DFT results

ThCa26C27Se9 (P-6m2) by B3LYP → formation energy -0.76 eV/atom
Be24Sc2C9N6 (P-31m) by DFT-r2SCAN → formation energy -0.64 eV/atom
akimotoite (MgSiO3) by DFT-r2SCAN → formation energy -2.96 eV/atom; vs expt.: formation enthalpy -1509 kJ/mol (akimotoite, 298 K)
Zr3SbO8 (P1) by DFT-r2SCAN → formation energy -3.14 eV/atom
TiHf2Sc3C4 (P-3m1) by DFT (LDA) → formation energy -0.73 eV/atom
V2GeAs3 (Cm) by DFT-r2SCAN → formation energy -0.33 eV/atom
Mo3Ta2Mg2Si2N10 (R3m) by DFT-r2SCAN → formation energy -1.08 eV/atom
B-type Gd2Si2O7 by DFT-r2SCAN → formation energy -3.45 eV/atom